First-principles data

Hf(HCl)(NH)Cl* → Hf(NH)Cl* + HCl* on Hf/N-terminated HfN(100) was studied in rev-vdW-DF2 (remark: freeing the products takes more than this barrier; a reactant or product has no intact minimum; further bonds break past the saddle), where its transition-state Hf–Cl bond length for the bond being broken equals 3.78 Å, its imaginary frequency of the transition state (magnitude, rigid slab) equals 29 cm-1, its net QTAIM charge on the adsorbate in the transition state equals -0.62 e and its ZPE difference between transition state and initial state equals -0.01 eV.
the reaction HfCpCl3* + SiI3* → HfCpCl2* + SiClI3* on Si-terminated HfSi(210) (axes b < c < a) was studied in rev-vdW-DF2 (remark: the barrier may be too low, as DFT didn't follow the whole path), where its transition-state Hf–Cl bond length for the bond being broken equals 3.31 Å, its Cl···Si distance in the TS geometry (bond making) equals 2.63 Å, its imaginary frequency of the transition state (magnitude, rigid slab) equals 50 cm-1, its net QTAIM charge on the adsorbate in the transition state equals -0.99 e and its ZPE difference between transition state and initial state equals -0.03 eV.